First-principles data

We ran PBEsol on Ni4Au3In3 in P2/m and found that its softest optical mode frequency at q = 0 (negative if unstable) is 50.26 cm-1.

When Ni4RhHf5 in P4/mmm, #123 is calculated with MACE-MPA-0 (machine-learned potential), the softest optical mode frequency at q = 0 (negative if unstable) is 34.53 cm-1.

We ran SevenNet-0 (machine-learned potential) on Ir2Co7Y3 in R-3m, #166 and found that its softest optical mode frequency at q = 0 (negative if unstable) is 52.91 cm-1.

We ran PBEsol on Al6CoLa in P4/mmm, #123 and found that its softest optical mode frequency at q = 0 (negative if unstable) is 86.53 cm-1.

We ran SevenNet-l3i5 (machine-learned potential) on Mn3Fe7Ni2Pd2 in P4mm and found that its softest optical mode frequency at q = 0 (negative if unstable) is 42.29 cm-1.

When PtLaIn2 in Cmcm, #63 is calculated with PET-MAD-S 1.6 (machine-learned potential), the softest optical mode frequency at q = 0 (negative if unstable) is 57.01 cm-1.

We ran PET-MAD-S 1.6 (machine-learned potential) on Mg5Ag6In in Immm and found that its softest optical mode frequency at q = 0 (negative if unstable) is 32.50 cm-1.

We ran MACE-MPA-0 (machine-learned potential) on Mo2ZnMgP4 in P-3m1, #164 and found that its softest optical mode frequency at q = 0 (negative if unstable) is 62.10 cm-1.

When Ni2SrO6 in P-31m, #162 is calculated with PET-OMat-S (machine-learned potential), the softest optical mode frequency at q = 0 (negative if unstable) is 122.7 cm-1.

We ran r2SCAN on BiCsS2 in R3m, #160 and found that its softest optical mode frequency at q = 0 (negative if unstable) is 36.54 cm-1.

When In2Al5P3Bi4 in R3m, #160 is calculated with PET-OMat-S (machine-learned potential), the softest optical mode frequency at q = 0 (negative if unstable) is 20.07 cm-1.

We ran rVV10 on C8H8Br4 in P21/c and found that its softest optical mode frequency at q = 0 (negative if unstable) is 28.67 cm-1.

When Cu2CeSi2 in I4/mmm, #139 is calculated with r2SCAN, the softest optical mode frequency at q = 0 (negative if unstable) is 88.09 cm-1.

We ran PET-OMat-S (machine-learned potential) on PdRu3V8 in P4/mmm, #123 and found that its softest optical mode frequency at q = 0 (negative if unstable) is 55.26 cm-1.

When Mn2Zr2CSn2 in I4/mmm is calculated with SevenNet-l3i5 (machine-learned potential), the softest optical mode frequency at q = 0 (negative if unstable) is 71.40 cm-1.

We ran EAM (force field) on Fe6CoW in Fmmm, #69 (remark: doubtful: it relaxed to a cell whose proportions differ from the given one's by over 8%) and found that its softest optical mode frequency at q = 0 (negative if unstable) is -82.24 cm-1.

When Pd4Au in I4/mmm, #139 is calculated with PET-MAD-S 1.6 (machine-learned potential), the softest optical mode frequency at q = 0 (negative if unstable) is 66.75 cm-1.

When Cu2SiSe4 in I-42m is calculated with SevenNet-0 (machine-learned potential), the softest optical mode frequency at q = 0 (negative if unstable) is 46.04 cm-1.

We ran PBEsol on HfSiSe in P4/nmm (+2% biaxial strain in the (100) plane, other dimensions held) and found that its softest optical mode frequency at q = 0 (negative if unstable) is 89.45 cm-1.

We ran PET-MAD-S 1.6 (machine-learned potential) on AlRuMg in Amm2, #38 and found that its softest optical mode frequency at q = 0 (negative if unstable) is 77.38 cm-1.

We ran MACE-MPA-0 (machine-learned potential) on BiTiSr2Se6 in R-3, #148 and found that its softest optical mode frequency at q = 0 (negative if unstable) is -72.82 cm-1.

When hcp Ru (biaxially strained by +1.6% in the (0001) plane, cell otherwise fixed) is calculated with GFN1-xTB (tight binding), the softest optical mode frequency at q = 0 (negative if unstable) is 149.5 cm-1.

We ran HSE06 on Al4Cu2Ir in Cmmm, #65 and found that its softest optical mode frequency at q = 0 (negative if unstable) is 101.8 cm-1.

We ran MACE-MPA-0 (machine-learned potential) on Ga2CoGd in Cmmm, #65 and found that its softest optical mode frequency at q = 0 (negative if unstable) is 52.60 cm-1.